calcium silver vanadium oxide Ca₇AgV₈O₁₆ [C2] by r2SCAN → average volume per atom 11 Å^3/atom